First-principles data

DD-r2SCANH with spin-orbit coupling predicts that PbBrF in #62 has a smallest vertical gap relative to the band gap Eg, both from DD-r2SCANH of 0.18 eV.

r²SCAN gives NaGdMnTiO6 in Pc an incompressibility of 192 GPa.

PBEsol gives Ti2SnC MAX phase(10-10) a WF of 4.0 eV.

r2SCAN+rVV10 gives CdTe2 in #61 a mass density of 6.53 g/cc, an energy relative to competing phases of 60 meV/atom and an atomization energy per atom of 2.40 eV atom⁻¹.

r2SCAN+rVV10 gives RuInGa2 in #31 a net spin moment of 0.0 μ_B/atom.

r²SCAN predicts that Hf3C2N(1 1 0) in #139 has a WF of 3.1 eV.

first-order quasi-harmonic phonons in HSE06 (with r2SCAN's k-mesh correction) gives Sr4Dy2NiAl2O11 in #71 a V(300 K) from first-order QHA with HSE06 of 12.64 Å^3/atom and a fraction of the positive expansion contribution compensated by NTE modes (mode Grüneisen parameter γi < 0) at 300 K, calculated with HSE06 of 0.00 %.

r²SCAN predicts that Heusler LiAg2Sn(1 1 0) has a surface energy γ of 0.7 J/m^2.

r2SCAN, of the electrons alone, at long wavelengths gives LiCaCuSiS4 in Pc a linear birefringence of 0.014 and a refraction index of 2.237.

r²SCAN predicts that Y5Ni4AuSnSb4 in #82 has a V/N of 22 Å^3/atom.

r²SCAN gives PrAuAl in Pnma an incompressibility of 84 GPa.

r2SCAN+U, with Dy³⁺ and U = 5 eV gives Dy6MgSc2HfS14 in #10 (U: 5, valence: 3) a top of the occupied 4f states (r2SCAN+U) of -5.7 eV and a position of the lowest unoccupied 4f level (r2SCAN+U) of 0.40 eV.